[DFT (PBEsol)] Cs2NaLiS2 [P-4m2]: formation energy = -1.15 eV per atom
[AM05] La2AgSn3 [Cm] (remark: doubtful: it includes the strain energy of another functional's geometry): formation energy = -0.64 eV per atom
[hybrid DFT (HSE06)] Cs2KRbAu2P2 [#6]: formation energy = -0.47 eV per atom
[PBEsol+D3(BJ)] Be2Si2Bi3Sb [#5]: formation energy = 0.29 eV per atom